{"compound": "L12 CuNi3", "method": "DFT (r2SCAN)", "largest atomic magnetic moment [μ_B]": 0.62, "magnetisation μ0M [T]": 0.47, "magnitude of the spin polarisation P at the Fermi energy [%]": 62, "energy change from FM to the most stable non-FM ordering [meV per magnetic atom]": 52}
{"compound": "monoclinic C10N20Sr4Zr3", "space_group": "Pc", "method": "DFT (r2SCAN)", "ΔEf [eV atom⁻¹]": -0.77}
{"compound": "rhombohedral AlLu3S6", "space_group": "R3", "method": "DFT (PBEsol)", "crystal density [g cm⁻³]": 5.77}
{"compound": "monoclinic BiKO2", "space_group": "C2/c", "method": "DFT (r2SCAN)", "calculated band gap [eV]": 2.15}
{"compound": "orthorhombic B2CsO6Pa", "space_group": "Pmn21", "method": "DFT (r2SCAN)", "mean atomic volume [Å³ per atom]": 17.2}
{"compound": "NaTbMo2O8", "space_group": "I-4", "method": "DFT (r2SCAN)", "mean atomic volume [Å³ per atom]": 12.7}
{"compound": "monoclinic zirconium nitride fluoride", "space_group": "P21/c", "method": "hybrid DFT (HSE06)", "calculated band gap [eV]": 3.29}
{"compound": "triclinic LiNO3·H2O", "space_group": "P1", "method": "vdW-DF3-opt2", "mean atomic volume [Å³ per atom]": 10.0}